First-principles data

According to HSE06 hybrid DFT, Cu2HgSnSe2S2 [C2] has a calculated band gap of 0.6 eV.
According to HSE06 hybrid DFT, La3GdW6O24 [C2] has a calculated band gap of 5.0 eV.
At the DD-RSH-CAM with spin-orbit coupling level, Mg5Tl2In12Si5As4P20 [I-42m] shows a calculated band gap of 1.2 eV.
At the DD-RSH-CAM with spin-orbit coupling level, Sc4InN5 [I4/m] shows a calculated band gap of 2.1 eV.